Simulation summary

Compound & Symmetry & Case & measured & Functional & Result \\
\hline
Co$_{4}$CuAgAl$_{2}$ & Cmmm & under biaxial strain of +1.5% in the (001) plane & - & DFT (PBEsol) & lowest optical phonon frequency at Γ (imaginary shown as negative) -39.82 cm-1 \\
PbCd$_{4}$Se$_{5}$ & Imm2 & - & - & PBEsol+D3(BJ) & formation enthalpy -0.42 eV/atom \\
Ga$_{2}$InN$_{2}$As & P3m1 & - & - & r2SCAN meta-GGA & D$_{calc}$ 6.062 g/cc; average nearest-neighbour interatomic distance 2.101 Å; lattice parameter a 3.563 Å; lattice constant c 8.898 Å; mean In-site bond distance (CN = 4) 2.179 Å \\
Pt2Se3Te & P3m1 & +1% uniaxial strain along [1-100] & - & optPBE-vdW & volume per atom 23.0 Å3/atom \\
Mg3Zn3S2Te3Se & Cm & - & - & HSE06 hybrid DFT & m$_{e}$* 0.19 mₑ \\
FrInS$_{2}$ & C2/c & - & - & vdW-DF-cx & calculated electronic band gap 2.33 eV \\
chalcopyrite CuInS2 & I-42d & at 4.5 GPa & CuInS2 (chalcopyrite, I-42d) at ambient pressure: thermal conductivity = 0.037 W/(cm K) & PET-MAD-S 1.6 (machine-learned potential) & lattice thermal conductivity at room temperature, averaged over x, y and z 4.789 W/mK; in-plane (⊥ c) lattice thermal conductivity at room temperature 4.557 W/mK; κ$_{ph}$ ∥ c at room temperature 5.251 W/mK; isotopically pure lattice thermal conductivity κ$_{pure}$ at room temperature, averaged over x, y and z 4.809 W/mK \\
Sc$_{2}$AsPS$_{8}$ & P1 & - & - & MACE-MPA-0+D3(BJ) (machine-learned potential) & volume per atom 21.4 Å3/atom \\
Mg2ZnN2 & I4/mmm & - & - & r²SCAN-L & calculated electronic band gap 0.53 eV \\
ZrGaAl$_{2}$ & I4/mmm & - & - & DFT (PBEsol) & mean ρ$_{0}$ × λ over crystal directions 15.63 10⁻¹⁶ Ω m²; basal-plane ρλ 14.90 10⁻¹⁶ Ω m²; out-of-plane (c-axis) ρλ product 17.34 10⁻¹⁶ Ω m²; ν$_{VRH}$ 0.197; v$_{L}$ (polycrystal) 6.545 km/s; S-wave velocity of the polycrystalline material 4.021 km/s \\
Zn$_{4}$SeSPo$_{2}$ & I$\bar{4}$ & - & - & HSE06 hybrid DFT & lattice parameter a 5.963 Å; lattice constant c 11.82 Å; D$_{calc}$ 6.244 g/cc; average nearest-neighbour interatomic distance 2.483 Å; shortest Zn–neighbor distance in the first coordination shell 2.383 Å; longest Zn–X distance (X = first-shell neighbor) 2.738 Å \\
ScYN$_{2}$ & Pmmm & - & - & HSE06 hybrid DFT & calculated electronic band gap 0.99 eV \\